Calculated properties

Task: estimate the MACE-MPA-0 (machine-learned potential) result for the (100) surface of HfNb2VC4 (I4/mmm) (11.1 Å film).
Answer: surface energy 1.6 J/m2

Q: What does HSEsol give for the ordered Rb0.5K2.5As (11-20) surface (No. 156) (5.8 Å thick)?
A: The ionization energy is 2.1 eV.

Q: What does PBEsol+DMFT give for the lanthanum iron iridium phosphide La2FeIr3P4 (No. 115)?
A: The largest lasting moment of a d shell in the paramagnet is 0.948 μB and the largest instantaneous moment of a d shell is 1.940 μB.

Q: What does optB86b-vdW give for the In(Ge) defect in ordered Sn0.4Ge0.2Si0.4 (No. 12) (1-in-6 replacement)?
A: The calculated gap between filled and empty levels is 0.000 eV.

Task: estimate the HSEsol result for the (11-20) face of magnesium lead fluoride Mg2PbF6 (No. 162) (10.6 Å thick).
Answer: calculated smallest direct gap 6.669 eV

Task: estimate the HSEsol result for the ordered Cs0.2K0.8H (100) surface (No. 12) (11.7 Å thick) (remark: doubtful: it includes the strain energy of another functional's geometry).
Answer: surface energy 0.3 J/m2

Q: What does hybrid DFT (HSE06) give for the (100) face of MnNiCu2 intermetallic (No. 119) (3.6 Å thick)?
A: The calculated band gap is 0.0 eV.

Q: What does DFT-PBEsol give for the (001) surface of Sr2TcO4 (I4/mmm) (19.2 Å film)?
A: The surface energy is 0.8 J/m2.

In the lab, MgSiO3 (enstatite, Pbca) shows a band gap of 8.8 eV (300 K, normal-incidence specular reflectance).
Q: What does DFT (r2SCAN) give for magnesium metasilicate (No. 44)?
A: The calculated widest gap near the Fermi level is 5.560 eV and the calculated gap between filled and empty levels is 5.560 eV.

Q: What does vdW-DF-cx give for the (11-20) surface of Pt2Al3 (P-3m1) (4.2 Å film)?
A: The work function is 4.7 eV.

Q: What does DFT (LDA) give for the (010) surface of Sc6NiZn5 (Cmmm) (13.9 Å film)?
A: The density of states within about 0.2 eV of the Fermi level is 0.830 states/eV per atom.

In experiments on bulk CdSnSCl2 (orthorhombic), the band gap is 2.87 eV.
Task: estimate the hybrid DFT (HSE06) result for a two-dimensional crystal of CdSnSCl2 (No. 63) (2-layer).
Answer: calculated band gap 3.5 eV